DFT results

Ag2Bi2ZrO4Se2 (I4/mmm); BEEF-vdW (remark: doubtful); harmonic average of the effective mass of holes over crystal directions 0.693 mₑ
In3Al3As4P2 (Cm); PBEsol; harmonic average of the effective mass of holes over crystal directions 0.188 mₑ
monoclinic magnesium wolframate, -1% uniaxial strain along [010]; HSE06 (remark: doubtful: two programs disagree under PBEsol); harmonic average of the effective mass of holes over crystal directions 2.281 mₑ
NaP3O4Br2 (Amm2); LDA (remark: doubtful: it relaxed to a cell whose proportions differ from the given one's by over 8%); harmonic average of the effective mass of holes over crystal directions 0.782 mₑ